First-principles data

[HfF$_{2}$(OH)$_{3}$(H$_{2}$O)]⁻ in aqueous solution, oct., spin mult. 1 by B3LYP-D4/C-PCM with 12 explicit outer waters => average first-shell Hf–F distance 2.048 angstrom, mean Hf–OH bond distance 2.074 angstrom, mean Hf–O(H2O) bond length 2.283 angstrom, number of H-bonds donated to outer-shell waters 5, number of H-bonds accepted from outer-shell waters 8